- amorphous-phase InGaZnO4, Ga atom (bonded to 5 O; 2.62 Å from the defect) at interstitial H (charge +1; as a hydroxyl; nearest metals Zn at 2.2 Å, In at 2.5 Å, In at 2.6 Å, Ga at 2.6 Å and In at 2.7 Å): HSE06 on r2SCAN geometries (remark: such values missed their lab check; a learned potential made the glass) quadrupole coupling C_Q of ⁷¹Ga 19.4 MHz